Tm(NO3)3 (thulium trinitrate) (P21/c), (100) surface, O-terminated, with O and N beneath, from the bulk band edges by r2SCAN+rVV10 (remark: 4f levels left out) => ionization potential (IP) 8.6 eV
C3H10N2TeZn (Pbcm), (100) surface, ending in H over CH2, from the bulk band edges by r2SCAN+rVV10 => ionization potential (IP) 4.0 eV
Sr6Sc2Al4O15 (C2), (001) surface, terminated by a half layer of Sr, with O beneath, from the bulk band edges by r2SCAN meta-GGA => ionization potential (IP) 4.5 eV
ordered Ca3As1.5P0.5 (P21/c), (001) surface, terminated by a half layer of Ca2As2, with 2 Ca, AsP, 2 Ca and Ca2As2 beneath, from the bulk band edges by HSE06 hybrid DFT => ionization potential (IP) 3.8 eV